Relaxed structures from a DFT study of Au at the Σ11 (113)[1-10] symmetric tilt grain boundary in fcc Cu

They can include metastable forms and reference structures, such as a clean host or a free molecule. Learned potentials proposed many of the starting structures, and made any amorphous part.

A slab (AuCu175), relaxed in r2SCAN with the first 24 atoms held:
176
Lattice="5.0567 -8.3857 0 5.0567 8.3857 0 0 0 35.59" pbc="T T F"
Cu 3.157 -3.975 16.061
Cu 5.686 -3.975 16.061
Cu 1.893 0.218 16.061
Cu 4.422 0.218 16.061
Cu 6.95 0.218 16.061
Cu 9.479 0.218 16.061
Cu 3.157 4.411 16.061
Cu 5.686 4.411 16.061
Cu 5.686 -6.247 17.254
Cu 1.893 -2.054 17.254
Cu 4.422 -2.054 17.254
Cu 6.95 -2.054 17.254
Cu 3.158 2.139 17.254
Cu 5.686 2.139 17.254
Cu 8.214 2.139 17.254
Cu 4.422 6.332 17.254
Cu 3.157 -3.977 18.452
Cu 5.686 -3.977 18.452
Cu 1.893 0.216 18.452
Cu 4.422 0.216 18.452
Cu 6.95 0.216 18.452
Cu 9.479 0.216 18.452
Cu 3.157 4.409 18.452
Cu 5.686 4.409 18.452
Cu 4.448 -4.371 6.507
Cu 6.976 -4.371 6.507
Cu 0.655 -0.178 6.507
Cu 3.184 -0.178 6.507
Cu 5.712 -0.178 6.507
Cu 8.241 -0.178 6.507
Cu 4.448 4.015 6.507
Cu 6.976 4.015 6.507
Cu 4.448 -6.658 7.431
Cu 3.184 -2.465 7.432
Cu 5.712 -2.465 7.431
Cu 8.241 -2.465 7.431
Cu 1.92 1.728 7.431
Cu 4.448 1.728 7.432
Cu 6.976 1.728 7.432
Cu 5.712 5.92 7.431
Cu 3.182 -4.777 8.56
Cu 5.71 -4.777 8.56
Cu 1.918 -0.584 8.56
Cu 4.446 -0.584 8.56
Cu 6.974 -0.584 8.56
Cu 9.503 -0.584 8.56
Cu 3.182 3.609 8.56
Cu 5.71 3.609 8.56
Cu 5.707 -7.045 9.624
Cu 1.915 -2.852 9.624
Cu 4.443 -2.852 9.624
Cu 6.971 -2.852 9.624
Cu 3.179 1.341 9.624
Cu 5.707 1.341 9.624
Cu 8.236 1.341 9.624
Cu 4.443 5.534 9.624
Cu 4.439 -5.135 10.71
Cu 6.968 -5.135 10.71
Cu 0.647 -0.942 10.71
Cu 3.175 -0.942 10.71
Cu 5.704 -0.942 10.71
Cu 8.232 -0.942 10.71
Cu 4.439 3.251 10.71
Cu 6.968 3.251 10.71
Cu 3.17 -3.225 11.782
Cu 5.699 -3.225 11.782
Cu 1.906 0.968 11.782
Cu 4.434 0.968 11.782
Cu 6.963 0.968 11.782
Cu 9.491 0.968 11.782
Cu 3.17 5.161 11.782
Cu 5.699 5.161 11.782
Cu 5.695 -5.515 12.871
Cu 1.902 -1.323 12.871
Cu 4.431 -1.323 12.871
Cu 6.959 -1.323 12.871
Cu 3.166 2.87 12.87
Cu 5.695 2.87 12.87
Cu 8.223 2.87 12.87
Cu 4.43 7.063 12.871
Cu 4.427 -3.605 13.928
Cu 6.955 -3.605 13.928
Cu 0.634 0.588 13.928
Cu 3.163 0.588 13.928
Cu 5.691 0.588 13.928
Cu 8.219 0.588 13.928
Cu 4.427 4.781 13.928
Cu 6.955 4.781 13.928
Cu 4.425 -5.893 15.046
Cu 3.161 -1.7 15.046
Cu 5.689 -1.7 15.046
Cu 8.218 -1.7 15.046
Cu 1.897 2.493 15.046
Cu 4.425 2.493 15.046
Cu 6.953 2.493 15.046
Cu 5.689 6.686 15.046
Cu 4.425 -5.895 19.46
Cu 3.161 -1.702 19.461
Cu 5.689 -1.702 19.461
Cu 8.218 -1.701 19.46
Cu 1.897 2.491 19.46
Cu 4.425 2.491 19.461
Cu 6.953 2.491 19.461
Cu 5.689 6.684 19.462
Cu 4.429 -3.605 20.587
Cu 6.957 -3.606 20.587
Cu 0.637 0.588 20.588
Cu 3.165 0.587 20.588
Cu 5.693 0.587 20.587
Cu 8.222 0.588 20.588
Cu 4.429 4.78 20.587
Cu 6.957 4.78 20.587
Cu 5.696 -5.517 21.633
Cu 1.904 -1.324 21.635
Cu 4.432 -1.324 21.633
Cu 6.961 -1.324 21.633
Cu 3.168 2.868 21.633
Cu 5.697 2.868 21.636
Cu 8.225 2.869 21.633
Cu 4.432 7.062 21.635
Cu 3.172 -3.226 22.733
Cu 5.7 -3.226 22.733
Cu 1.906 0.968 22.736
Cu 4.435 0.967 22.734
Cu 6.964 0.967 22.734
Cu 9.494 0.968 22.736
Cu 3.171 5.16 22.733
Cu 5.7 5.159 22.734
Cu 4.441 -5.133 23.796
Cu 6.967 -5.133 23.796
Cu 0.648 -0.94 23.799
Cu 3.175 -0.94 23.797
Cu 5.704 -0.941 23.794
Cu 8.233 -0.94 23.797
Cu 4.438 3.251 23.797
Cu 6.971 3.251 23.797
Cu 5.709 -7.04 24.896
Cu 1.918 -2.85 24.885
Cu 4.445 -2.848 24.885
Cu 6.972 -2.848 24.885
Cu 3.18 1.344 24.887
Cu 5.709 1.344 24.886
Cu 8.238 1.344 24.887
Cu 4.443 5.536 24.885
Cu 3.188 -4.761 25.964
Cu 5.713 -4.759 25.963
Cu 1.923 -0.569 25.962
Cu 4.451 -0.57 25.959
Cu 6.974 -0.569 25.959
Cu 9.503 -0.569 25.963
Cu 3.18 3.624 25.964
Cu 5.713 3.624 25.954
Cu 4.442 -6.686 27.038
Cu 3.19 -2.493 27.034
Cu 5.716 -2.494 27.037
Cu 8.241 -2.493 27.034
Cu 1.932 1.7 27.038
Cu 4.451 1.7 27.032
Cu 6.981 1.7 27.032
Cu 5.715 5.891 27.03
Cu 0.661 -0.224 28.143
Cu 4.461 4.007 28.147
Cu 6.975 4.007 28.147
Cu 4.433 -4.362 28.164
Cu 7.002 -4.362 28.163
Cu 3.195 -0.188 28.154
Cu 5.718 -0.178 28.157
Cu 8.24 -0.188 28.154
Cu 1.931 -2.104 29.089
Cu 4.457 -2.079 29.092
Cu 6.978 -2.079 29.092
Cu 3.244 2.099 29.115
Cu 5.718 2.106 29.087
Cu 8.193 2.098 29.116
Cu 4.447 6.282 29.089
Au 5.718 -6.313 29.325

A slab (AuCu175), relaxed in r2SCAN with the first 24 atoms held:
176
Lattice="5.0567 -8.3857 0 5.0567 8.3857 0 0 0 35.59" pbc="T T F"
Cu 3.157 -3.975 16.061
Cu 5.686 -3.975 16.061
Cu 1.893 0.218 16.061
Cu 4.422 0.218 16.061
Cu 6.95 0.218 16.061
Cu 9.479 0.218 16.061
Cu 3.157 4.411 16.061
Cu 5.686 4.411 16.061
Cu 5.686 -6.247 17.254
Cu 1.893 -2.054 17.254
Cu 4.422 -2.054 17.254
Cu 6.95 -2.054 17.254
Cu 3.158 2.139 17.254
Cu 5.686 2.139 17.254
Cu 8.214 2.139 17.254
Cu 4.422 6.332 17.254
Cu 3.157 -3.977 18.452
Cu 5.686 -3.977 18.452
Cu 1.893 0.216 18.452
Cu 4.422 0.216 18.452
Cu 6.95 0.216 18.452
Cu 9.479 0.216 18.452
Cu 3.157 4.409 18.452
Cu 5.686 4.409 18.452
Cu 4.45 -4.368 6.509
Cu 6.978 -4.368 6.509
Cu 0.657 -0.175 6.509
Cu 3.186 -0.175 6.509
Cu 5.714 -0.175 6.509
Cu 8.242 -0.175 6.509
Cu 4.45 4.017 6.509
Cu 6.978 4.018 6.509
Cu 4.449 -6.655 7.434
Cu 3.185 -2.462 7.434
Cu 5.714 -2.462 7.434
Cu 8.242 -2.462 7.434
Cu 1.921 1.73 7.433
Cu 4.45 1.73 7.434
Cu 6.978 1.731 7.434
Cu 5.714 5.923 7.434
Cu 3.184 -4.774 8.562
Cu 5.712 -4.775 8.563
Cu 1.919 -0.582 8.562
Cu 4.448 -0.582 8.562
Cu 6.976 -0.581 8.562
Cu 9.505 -0.581 8.563
Cu 3.183 3.611 8.562
Cu 5.712 3.611 8.563
Cu 5.709 -7.043 9.626
Cu 1.917 -2.85 9.627
Cu 4.446 -2.85 9.626
Cu 6.974 -2.85 9.626
Cu 3.181 1.342 9.626
Cu 5.709 1.343 9.626
Cu 8.238 1.343 9.626
Cu 4.445 5.535 9.627
Cu 4.442 -5.134 10.712
Cu 6.97 -5.134 10.711
Cu 0.649 -0.94 10.712
Cu 3.177 -0.94 10.712
Cu 5.706 -0.941 10.712
Cu 8.234 -0.94 10.712
Cu 4.441 3.253 10.712
Cu 6.97 3.253 10.712
Cu 3.173 -3.224 11.784
Cu 5.701 -3.224 11.784
Cu 1.908 0.969 11.784
Cu 4.436 0.969 11.783
Cu 6.965 0.969 11.784
Cu 9.493 0.969 11.784
Cu 3.172 5.162 11.784
Cu 5.701 5.162 11.784
Cu 5.697 -5.515 12.873
Cu 1.904 -1.322 12.872
Cu 4.433 -1.322 12.872
Cu 6.961 -1.322 12.873
Cu 3.169 2.871 12.872
Cu 5.697 2.871 12.872
Cu 8.225 2.871 12.873
Cu 4.432 7.063 12.872
Cu 4.429 -3.604 13.929
Cu 6.957 -3.605 13.929
Cu 0.636 0.588 13.929
Cu 3.164 0.588 13.928
Cu 5.692 0.588 13.929
Cu 8.221 0.588 13.93
Cu 4.428 4.781 13.928
Cu 6.957 4.781 13.929
Cu 4.426 -5.892 15.047
Cu 3.162 -1.7 15.047
Cu 5.691 -1.7 15.047
Cu 8.219 -1.7 15.047
Cu 1.898 2.492 15.047
Cu 4.426 2.493 15.047
Cu 6.954 2.493 15.047
Cu 5.691 6.686 15.046
Cu 4.426 -5.895 19.461
Cu 3.162 -1.702 19.46
Cu 5.69 -1.702 19.46
Cu 8.219 -1.701 19.46
Cu 1.897 2.491 19.461
Cu 4.425 2.491 19.462
Cu 6.954 2.491 19.462
Cu 5.689 6.683 19.461
Cu 4.432 -3.606 20.587
Cu 6.959 -3.606 20.587
Cu 0.639 0.588 20.588
Cu 3.166 0.587 20.588
Cu 5.694 0.588 20.588
Cu 8.223 0.588 20.587
Cu 4.429 4.78 20.587
Cu 6.959 4.779 20.588
Cu 5.7 -5.516 21.637
Cu 1.906 -1.325 21.632
Cu 4.434 -1.325 21.632
Cu 6.962 -1.325 21.632
Cu 3.168 2.869 21.637
Cu 5.697 2.868 21.635
Cu 8.228 2.868 21.635
Cu 4.433 7.061 21.633
Cu 3.175 -3.228 22.733
Cu 5.703 -3.226 22.735
Cu 1.909 0.968 22.737
Cu 4.436 0.967 22.735
Cu 6.966 0.966 22.732
Cu 9.496 0.966 22.734
Cu 3.172 5.16 22.734
Cu 5.7 5.159 22.733
Cu 4.445 -5.136 23.799
Cu 6.971 -5.13 23.808
Cu 0.649 -0.942 23.793
Cu 3.179 -0.943 23.792
Cu 5.708 -0.943 23.794
Cu 8.232 -0.942 23.794
Cu 6.97 3.249 23.794
Cu 4.439 3.252 23.8
Cu 5.715 -7.04 24.893
Cu 1.919 -2.854 24.88
Cu 4.451 -2.852 24.887
Cu 6.976 -2.847 24.895
Cu 3.179 1.347 24.893
Cu 5.71 1.341 24.883
Cu 8.24 1.34 24.883
Cu 4.443 5.534 24.888
Cu 3.188 -4.767 25.955
Cu 5.714 -4.76 25.973
Cu 1.923 -0.578 25.95
Cu 4.449 -0.572 25.951
Cu 6.979 -0.565 25.967
Cu 9.509 -0.571 25.951
Cu 3.188 3.626 25.974
Cu 5.713 3.619 25.955
Cu 4.453 -6.69 27.031
Cu 3.19 -2.508 27.03
Cu 5.71 -2.466 27.043
Cu 8.253 -2.468 27.044
Cu 4.454 1.696 27.031
Cu 6.982 1.705 27.027
Cu 5.718 5.877 27.03
Cu 1.925 1.674 27.056
Cu 0.668 -0.23 28.138
Cu 3.188 -0.229 28.138
Cu 4.4 -4.401 28.174
Cu 5.698 -0.157 28.152
Cu 8.271 -0.157 28.152
Cu 4.511 3.985 28.175
Cu 6.984 3.993 28.152
Au 6.984 -4.35 28.423
Cu 5.659 -6.408 29.135
Cu 1.928 -2.123 29.091
Cu 4.46 -2.098 29.098
Cu 6.985 -1.933 29.145
Cu 3.253 1.979 29.135
Cu 5.742 2.086 29.106
Cu 8.227 2.086 29.106
Cu 4.453 6.288 29.098

A slab (AuCu176), relaxed in r2SCAN with the first 24 atoms held:
177
Lattice="5.0567 -8.3857 0 5.0567 8.3857 0 0 0 35.59" pbc="T T F"
Cu 3.157 -3.975 16.061
Cu 5.686 -3.975 16.061
Cu 1.893 0.218 16.061
Cu 4.422 0.218 16.061
Cu 6.95 0.218 16.061
Cu 9.479 0.218 16.061
Cu 3.157 4.411 16.061
Cu 5.686 4.411 16.061
Cu 5.686 -6.247 17.254
Cu 1.893 -2.054 17.254
Cu 4.422 -2.054 17.254
Cu 6.95 -2.054 17.254
Cu 3.158 2.139 17.254
Cu 5.686 2.139 17.254
Cu 8.214 2.139 17.254
Cu 4.422 6.332 17.254
Cu 3.157 -3.977 18.452
Cu 5.686 -3.977 18.452
Cu 1.893 0.216 18.452
Cu 4.422 0.216 18.452
Cu 6.95 0.216 18.452
Cu 9.479 0.216 18.452
Cu 3.157 4.409 18.452
Cu 5.686 4.409 18.452
Au 3.185 2.092 5.303
Cu 4.441 -4.371 6.508
Cu 6.96 -4.368 6.455
Cu 0.649 -0.188 6.484
Cu 3.184 -0.21 6.469
Cu 5.718 -0.188 6.485
Cu 8.24 -0.188 6.5
Cu 4.465 4.018 6.455
Cu 6.984 4.014 6.508
Cu 4.432 -6.661 7.438
Cu 3.184 -2.464 7.434
Cu 5.718 -2.472 7.427
Cu 8.241 -2.474 7.432
Cu 6.992 1.724 7.438
Cu 5.707 5.914 7.426
Cu 1.874 1.71 7.47
Cu 4.492 1.71 7.471
Cu 3.182 -4.774 8.565
Cu 5.713 -4.764 8.559
Cu 1.919 -0.592 8.557
Cu 4.444 -0.592 8.558
Cu 6.97 -0.58 8.552
Cu 9.507 -0.58 8.552
Cu 3.182 3.63 8.575
Cu 5.707 3.621 8.559
Cu 5.708 -7.04 9.621
Cu 1.916 -2.85 9.628
Cu 4.442 -2.85 9.629
Cu 6.969 -2.844 9.623
Cu 3.179 1.343 9.619
Cu 5.707 1.345 9.623
Cu 8.236 1.342 9.634
Cu 4.446 5.542 9.623
Cu 4.439 -5.132 10.715
Cu 6.965 -5.132 10.717
Cu 0.647 -0.938 10.711
Cu 3.175 -0.94 10.716
Cu 5.704 -0.939 10.712
Cu 8.232 -0.938 10.704
Cu 4.442 3.254 10.716
Cu 6.968 3.254 10.715
Cu 3.17 -3.223 11.786
Cu 5.699 -3.223 11.782
Cu 1.907 0.97 11.781
Cu 4.433 0.971 11.781
Cu 6.96 0.969 11.781
Cu 9.494 0.969 11.781
Cu 3.171 5.164 11.778
Cu 5.698 5.163 11.782
Cu 5.693 -5.514 12.876
Cu 1.901 -1.321 12.872
Cu 4.432 -1.321 12.873
Cu 6.96 -1.322 12.871
Cu 3.166 2.872 12.871
Cu 5.697 2.871 12.876
Cu 8.223 2.871 12.875
Cu 4.429 7.064 12.871
Cu 4.428 -3.604 13.928
Cu 6.956 -3.604 13.927
Cu 0.635 0.588 13.928
Cu 3.163 0.588 13.928
Cu 5.691 0.589 13.928
Cu 8.22 0.589 13.927
Cu 4.426 4.782 13.927
Cu 6.954 4.782 13.928
Cu 3.161 -1.7 15.046
Cu 5.69 -1.7 15.047
Cu 8.218 -1.7 15.046
Cu 1.897 2.493 15.046
Cu 4.425 2.493 15.046
Cu 6.954 2.493 15.05
Cu 5.689 6.686 15.046
Cu 4.425 -5.893 15.05
Cu 4.425 -5.894 19.462
Cu 3.16 -1.701 19.46
Cu 5.689 -1.701 19.461
Cu 8.218 -1.702 19.461
Cu 1.897 2.491 19.46
Cu 4.425 2.491 19.46
Cu 6.953 2.491 19.461
Cu 5.689 6.684 19.461
Cu 4.428 -3.605 20.587
Cu 6.957 -3.605 20.587
Cu 0.636 0.588 20.587
Cu 3.164 0.588 20.587
Cu 5.693 0.588 20.587
Cu 8.222 0.588 20.587
Cu 4.428 4.78 20.587
Cu 6.957 4.781 20.587
Cu 5.696 -5.517 21.633
Cu 1.903 -1.324 21.634
Cu 4.431 -1.324 21.633
Cu 6.96 -1.324 21.633
Cu 3.167 2.869 21.633
Cu 5.695 2.869 21.634
Cu 8.224 2.869 21.633
Cu 4.432 7.062 21.634
Cu 3.17 -3.226 22.733
Cu 5.699 -3.226 22.733
Cu 1.906 0.967 22.734
Cu 4.435 0.967 22.733
Cu 6.963 0.967 22.733
Cu 9.492 0.967 22.734
Cu 3.17 5.16 22.733
Cu 5.699 5.16 22.733
Cu 4.439 -5.134 23.796
Cu 6.967 -5.134 23.796
Cu 0.646 -0.941 23.796
Cu 3.174 -0.941 23.796
Cu 5.703 -0.941 23.796
Cu 8.231 -0.941 23.796
Cu 4.438 3.252 23.796
Cu 6.967 3.252 23.796
Cu 5.708 -7.042 24.886
Cu 1.915 -2.849 24.885
Cu 4.443 -2.849 24.885
Cu 6.972 -2.849 24.885
Cu 3.179 1.344 24.886
Cu 5.707 1.344 24.886
Cu 8.236 1.344 24.886
Cu 4.443 5.537 24.885
Cu 3.183 -4.761 25.96
Cu 5.711 -4.761 25.96
Cu 1.919 -0.568 25.961
Cu 4.447 -0.568 25.96
Cu 6.976 -0.568 25.96
Cu 9.504 -0.568 25.96
Cu 3.183 3.625 25.961
Cu 5.711 3.625 25.96
Cu 4.45 -6.685 27.032
Cu 3.186 -2.492 27.032
Cu 5.714 -2.492 27.032
Cu 8.242 -2.492 27.032
Cu 1.922 1.701 27.032
Cu 4.45 1.701 27.032
Cu 6.978 1.701 27.032
Cu 5.714 5.894 27.031
Cu 4.452 -4.373 28.155
Cu 6.98 -4.373 28.156
Cu 0.66 -0.18 28.155
Cu 3.188 -0.18 28.156
Cu 5.716 -0.181 28.155
Cu 8.245 -0.181 28.155
Cu 4.452 4.013 28.156
Cu 6.981 4.012 28.154
Cu 5.716 -6.278 29.083
Cu 1.924 -2.086 29.082
Cu 4.452 -2.086 29.083
Cu 6.981 -2.085 29.083
Cu 3.188 2.108 29.083
Cu 5.716 2.107 29.083
Cu 8.245 2.107 29.083
Cu 4.452 6.301 29.082
